DFT results

With r²SCAN+rVV10, we obtain for the reaction 1/2 F2(g) → F(surface) on clean p(2×2)-reconstructed Si(100) surface with asymmetric (buckled) dimers after uptake of 3.4 F atoms/nm² (1.18 nm² supercell) (remark: this method missed its lab check on metals) an integral reaction energy at this coverage, averaged from zero coverage of -4.87 eV and an incremental reaction energy, averaged from 1.7 per nm² up to this coverage of -4.88 eV.
With r²SCAN+rVV10, we obtain for the reaction 1/2 F2(g) → F(surface) on Al(110) surface carrying 26.7 adsorbed fluorine atoms per nm², with no termination before adsorption (0.90 nm² supercell) (remark: this method missed its lab check; a rebuilt layer, which a real surface needn't reach) an integral reaction energy at this coverage, averaged from zero coverage of -4.97 eV and an incremental reaction energy, averaged from 17.8 per nm² up to this coverage of -5.19 eV.
Calculations on the reaction HCl(g) → HCl(surface, split or whole) on SiO₂(0001) (α-quartz, 9.7 geminal silanols per nm² as prepared) after adsorption of HCl to a coverage of 4.2 per nm² (1.44 nm² supercell) with RPA@PBEsol//r²SCAN+rVV10 (remark: not checked against measurements) yield an integral reaction energy at this coverage, averaged from zero coverage of -0.13 eV.
With r²SCAN+rVV10, we obtain for the reaction N(g) → N(surface) on Cu(110) surface carrying 16.7 adsorbed nitrogen atoms per nm², with no termination before adsorption (0.72 nm² supercell) (remark: this method missed its lab check; a rebuilt layer, which a real surface needn't reach; the slab may be too thin) an integral reaction energy at this coverage, averaged from zero coverage of -4.05 eV.
With rev-vdW-DF2//r²SCAN+rVV10, we obtain for the reaction O(surface) + 2 HF(g) → 2 F(surface) + H2O(g) on rearranged form of amorphous HfO2 with F, after replacing 3.3 O per nm² by 2 F each (1.20 nm² cell) (remark: not checked against measurements; a rebuilt layer, which a real surface needn't reach; one patch of a glass that a learned potential made; the slab may be too thin) an integral reaction energy at this coverage, averaged from zero coverage of -1.46 eV and an incremental reaction energy, averaged from 2.5 per nm² up to this coverage of -1.40 eV.
Calculations on the reaction N(surface) + 3/2 F2(g) → 3 F(surface) + 1/2 N2(g) on β-Si₃N₄(10-10) (bare starting surface) after loss of 0.8 N/nm² and uptake of 3 F per N lost (1.32 nm² supercell) with HSE06//r²SCAN+rVV10 (remark: not checked against measurements; a rebuilt layer, which a real surface needn't reach) yield an integral reaction energy at this coverage, averaged from zero coverage of -16.35 eV.